First-principles data

Crystal & Space group & System & Functional & Remark & Rigid ΔW$_{sep}$ per In atom (doped minus pure crystal) [eV] & Maximum traction under rigid separation (estimated at the r2SCAN peak-traction opening) [GPa] & Relative change in peak traction compared with the pure crystal, estimated at the r2SCAN peak opening [%] \\
\hline
gold (Au) & No. 225 & cleavage along a (111) plane doped with In at Au sites, In coverage 3.39 atoms nm⁻² or 1 per 4 primitive 1×1 cells, no net cell charge, cleavage through a 2.38 Å interlayer gap & r2SCAN+rVV10 on r2SCAN geometries & not checked against measurements & -0.59 & 12.6 & -16.9 \\